{"formula": "AsInPbCl6", "sg": "P312", "xc": "GGA-PBEsol", "energy of formation [eV per atom]": -0.87}